DFT results

Compound  System  Functional  Calculated band gap [eV]
AgAu$_{4}$Pd$_{4}$  slab cut parallel to the (100) plane, roughly 8 angstroms thick, using the ordered phase's crystallographic axes, outermost gold atoms replaced by lithium  hybrid DFT (HSE06)  0.00